Computed values

compound	system	method	remark	result
SiH on Mo(321)	lateral cell area: 1.11 nm²	r²SCAN+rVV10//rev-vdW-DF2	-	adsorbate formation energy averaged over the layer, 0.9 nm⁻², with chemical potentials set by SiH₄(g) and H₂(g) -2.05 eV; adsorbate formation energy averaged over the layer, 3.6 nm⁻², with chemical potentials set by SiH₄(g) and H₂(g) -1.96 eV; adsorbate formation energy averaged over the layer, 5.4 nm⁻², with chemical potentials set by SiH₄(g) and H₂(g) -1.84 eV; adsorbate formation energy averaged over the layer, 7.2 nm⁻², with chemical potentials set by SiH₄(g) and H₂(g) -1.75 eV; adsorbate formation energy averaged over the layer, 9.0 nm⁻², with chemical potentials set by SiH₄(g) and H₂(g) -1.65 eV; adsorbate formation energy averaged over the layer, 10.8 nm⁻², with chemical potentials set by SiH₄(g) and H₂(g) -1.61 eV
CN-covered Si/Ti-terminated Ti₅Si₃(0001)	lateral cell area: 1.44 nm²	rev-vdW-DF2	not checked against measurements; the surface itself rearranges; at best metastable in rev-vdW-DF2; lies above a mixture of thinner and denser layers in rev-vdW-DF2	Ē_f per adsorbate (θ = 10.4 nm⁻², zero of energy: CH₄(g), NH₃(g), H₂(g)) 2.10 eV
an adlayer of CH3O on Si-terminated CoSi2(111)	1.12 nm² cell	rev-vdW-DF2	not checked against measurements; the surface itself rearranges; the thin slab's top layer has slid	Ē_f per adsorbate (θ = 6.3 nm⁻², zero of energy: CH₄(g), H₂O(g), H₂(g)) 0.08 eV; Ē_f per adsorbate (θ = 8.1 nm⁻², zero of energy: CH₄(g), H₂O(g), H₂(g)) 0.08 eV; Ē_f per adsorbate (θ = 9.0 nm⁻², zero of energy: CH₄(g), H₂O(g), H₂(g)) 0.25 eV; Ē_f per adsorbate (θ = 9.9 nm⁻², zero of energy: CH₄(g), H₂O(g), H₂(g)) 0.36 eV
layer of NH adsorbed on the scandium/silicon-terminated (010) facet of ScSi (indexed with c < a < b)	lateral cell area: 1.16 nm²	rev-vdW-DF2	not checked against measurements; the surface itself rearranges; lies above a mixture of thinner and denser layers in rev-vdW-DF2	adsorbate formation energy averaged over the layer, 5.2 nm⁻², with chemical potentials set by NH₃(g) and H₂(g) -0.61 eV
atomic Cl adlayer on Si-terminated Mo₅Si₃(110)	lateral cell area: 1.01 nm²	optB88-vdW//rev-vdW-DF2	not checked against measurements	adlayer formation energy per adsorbate at 1.0/nm², with gas-phase Cl₂ as the reference state -2.50 eV; adlayer formation energy per adsorbate at 2.0/nm², with gas-phase Cl₂ as the reference state -2.48 eV; adlayer formation energy per adsorbate at 3.0/nm², with gas-phase Cl₂ as the reference state -2.45 eV; adlayer formation energy per adsorbate at 5.0/nm², with gas-phase Cl₂ as the reference state -2.26 eV; adlayer formation energy per adsorbate at 6.0/nm², with gas-phase Cl₂ as the reference state -2.20 eV; adlayer formation energy per adsorbate at 7.0/nm², with gas-phase Cl₂ as the reference state -2.11 eV
adlayer of atomic Si on Si-terminated hexagonal MoSi2(10-11)	lateral cell area: 1.07 nm²	r²SCAN+rVV10//rev-vdW-DF2	not checked against measurements	adsorbate formation energy averaged over the layer, 15.0 nm⁻², with chemical potentials set by SiH₄(g) and H₂(g) -0.01 eV
OH-covered Al/Co-terminated CoAl(110)	lateral cell area: 0.91 nm²	rev-vdW-DF2	not checked against measurements; lies above a mixture of thinner and denser layers in rev-vdW-DF2	adsorbate formation energy averaged over the layer, 6.6 nm⁻², with chemical potentials set by H₂O(g) and H₂(g) -0.88 eV; adsorbate formation energy averaged over the layer, 8.8 nm⁻², with chemical potentials set by H₂O(g) and H₂(g) -0.87 eV
an adlayer of atomic F on Al-terminated γ-TiAl(110)	1.37 nm² cell	RPBE//rev-vdW-DF2	not checked against measurements; the surface itself rearranges; lies above a mixture of thinner and denser layers in rev-vdW-DF2	adlayer formation energy per adsorbate at 6.6/nm², with gas-phase F₂ as the reference state -4.08 eV; adlayer formation energy per adsorbate at 8.8/nm², with gas-phase F₂ as the reference state -4.00 eV; adlayer formation energy per adsorbate at 13.1/nm², with gas-phase F₂ as the reference state -4.05 eV; adlayer formation energy per adsorbate at 15.3/nm², with gas-phase F₂ as the reference state -4.02 eV; adlayer formation energy per adsorbate at 17.5/nm², with gas-phase F₂ as the reference state -4.04 eV
overlayer of C₂H₅ on Al-terminated RuAl(100)	lateral cell area: 1.07 nm²	RPBE//rev-vdW-DF2	not checked against measurements	adsorbate formation energy averaged over the layer, 0.9 nm⁻², with chemical potentials set by CH₄(g) and H₂(g) 1.27 eV; adsorbate formation energy averaged over the layer, 2.8 nm⁻², with chemical potentials set by CH₄(g) and H₂(g) 1.33 eV; adsorbate formation energy averaged over the layer, 3.7 nm⁻², with chemical potentials set by CH₄(g) and H₂(g) 1.36 eV; adsorbate formation energy averaged over the layer, 4.7 nm⁻², with chemical potentials set by CH₄(g) and H₂(g) 1.47 eV; adsorbate formation energy averaged over the layer, 5.6 nm⁻², with chemical potentials set by CH₄(g) and H₂(g) 1.60 eV; adsorbate formation energy averaged over the layer, 6.5 nm⁻², with chemical potentials set by CH₄(g) and H₂(g) 1.81 eV
CHC-covered Hf/N-terminated HfN(100)	lateral cell area: 1.03 nm²	rev-vdW-DF2	not checked against measurements; the program warned about an electronic state	adsorbate formation energy averaged over the layer, 1.0 nm⁻², with chemical potentials set by CH₄(g) and H₂(g) 3.11 eV; adsorbate formation energy averaged over the layer, 7.8 nm⁻², with chemical potentials set by CH₄(g) and H₂(g) 3.35 eV
SiF on Ir(211)	lateral cell area: 1.09 nm²	RPBE//rev-vdW-DF2	at best metastable in rev-vdW-DF2; a forced packing, past saturation	Ē_f per adsorbate (θ = 12.8 nm⁻², zero of energy: HF(g), SiH₄(g), H₂(g)) -1.93 eV
C adlayer on the Al-terminated θ-CuAl₂(001) surface	lateral cell area: 1.46 nm²	r²SCAN+rVV10//rev-vdW-DF2	not checked against measurements; the surface itself rearranges	adsorbate formation energy averaged over the layer, 8.2 nm⁻², with chemical potentials set by CH₄(g) and H₂(g) 1.94 eV; adsorbate formation energy averaged over the layer, 10.9 nm⁻², with chemical potentials set by CH₄(g) and H₂(g) 2.03 eV